DFT results

formula  method  remark  result
single Co adatom on Ta(110) with Au in a quarter of its top layer  RPBE  not checked against measurements; the added element's arrangement is assumed  hopping barrier along the easiest diffusion direction 0.886 eV; activation barrier for atomic exchange between the adatom and the surface layer 0.564 eV
a single Mn adatom on Ru(10-10)  RPBE  the same calculation in r2SCAN+rVV10 missed its lab check on barriers; the slab's magnetism may be an artefact  hopping barrier along the easiest diffusion direction 0.112 eV; Ed (hopping, second easiest direction) 0.816 eV
one Pd atom adsorbed on Si(111) with each topmost Si atom capped by a single H  HSE06//r2SCAN+rVV10  the same calculation in r2SCAN+rVV10 missed its lab check on barriers; the adatom is metastable, as it's lower once it enters or rearranges the surface; it lies within the top layers, so is no ordinary adatom; the saddle lies beneath the surface  hopping barrier along the easiest diffusion direction 0.229 eV
a single Sb adatom on W(211)  RPBE  the same calculation in r2SCAN+rVV10 missed its lab check on barriers  hopping barrier along the easiest diffusion direction 0.360 eV; Ed (hopping, second easiest direction) 1.180 eV
one Ti adatom on the Cu(100) surface biaxially compressed by 3%  RPBE  not checked against measurements  hopping barrier along the easiest diffusion direction 0.405 eV
sodium adatom on rhodium (110)  RPBE  the same calculation in r2SCAN+rVV10 missed its lab check on barriers  hopping barrier along the easiest diffusion direction 0.099 eV; Ed (hopping, second easiest direction) 0.423 eV